| Crystal | Symmetry | System | Method | Remark | Result |
|---|---|---|---|---|---|
| ordered CdSe0.5Te0.5 | P4/mmm, #123 | - | DFT (PBEsol) | - | N(E) within ~0.2 eV of EF 0.362 states/eV per atom; average Fermi velocity 4.869 10⁵ m/s |
| Au2PbSnO4 | P-3m1 | - | WC | - | N(E) within ~0.2 eV of EF 0.351 states/eV per atom |
| BaPd2PAs | P4/mmm | - | DFT (PBE) | doubtful | N(E) within ~0.2 eV of EF 0.409 states/eV per atom |
| NbTi5 | Pmmm, #47 | - | DFT (r2SCAN) | - | N(E) within ~0.2 eV of EF 1.558 states/eV per atom |
| Sn4Li2HfCa | P4/mmm, #123 | - | rev-vdW-DF2 | doubtful | N(E) within ~0.2 eV of EF 0.383 states/eV per atom |
| Cu3CdS4 | Amm2, #38 | - | PW91 | - | N(E) within ~0.2 eV of EF 0.864 states/eV per atom |
| Ag2La | P6/mmm, #191 | keeping the LaCu2 lattice | DFT (PBEsol) | - | N(E) within ~0.2 eV of EF 0.574 states/eV per atom; average Fermi velocity 5.629 10⁵ m/s |
| TiTe2 | - | sheet | DFT (PBEsol) | - | N(E) within ~0.2 eV of EF 0.493 states/eV per atom; average in-plane Young's modulus Y2D 42.11 N/m |
| ZnSrSi3 | I4mm, #107 | keeping the SrAuSi3 lattice | DFT (PBE) | doubtful | N(E) within ~0.2 eV of EF 0.325 states/eV per atom |
| SnSSe | P-3m1, #164 | keeping the WSSe lattice | PBE+D3(BJ) | - | N(E) within ~0.2 eV of EF 0.503 states/eV per atom; elastic stiffness c11 107.2 GPa; elastic stiffness c12 38.95 GPa; elastic stiffness c13 69.42 GPa; elastic stiffness c33 120.6 GPa; elastic stiffness c44 -7.84 GPa |
| ordered CGe0.5Si0.5 | C2/m, #12 | external pressure of 6 GPa | GFN1-xTB (tight binding) | - | N(E) within ~0.2 eV of EF 0.192 states/eV per atom |
| VTaC2 | R-3m, #166 | - | DFT (PBEsol) | - | N(E) within ~0.2 eV of EF 0.406 states/eV per atom; average Fermi velocity 4.937 10⁵ m/s; direction-averaged ωp 5.372 eV; unscreened plasma energy in the basal plane 5.601 eV; intraband plasma energy for polarisation parallel to the c axis 4.882 eV; ρ × λ (directional average) 9.341 10⁻¹⁶ Ω m² |
| CuCo | P-6m2, #187 | - | DFT (PBE) | - | N(E) within ~0.2 eV of EF 1.002 states/eV per atom; average Fermi velocity 3.232 10⁵ m/s; DOS spin polarization near EF -67.35 %; max. atomic spin moment ms 1.726 μ_B; direction-averaged ωp 6.534 eV; unscreened plasma energy in the basal plane 6.888 eV |
| ordered PdGe0.5Si0.5 | Pmc2_1, #26 | - | DFT (PBE) | doubtful | N(E) within ~0.2 eV of EF 0.245 states/eV per atom |
| VBC | P-6m2 | +2.4% biaxial strain in the (11-20) plane | RPBE | - | N(E) within ~0.2 eV of EF 0.601 states/eV per atom; average Fermi velocity 3.993 10⁵ m/s |
| Zr2WHfSi4 | Pm | - | DFT (LDA) | - | N(E) within ~0.2 eV of EF 0.501 states/eV per atom |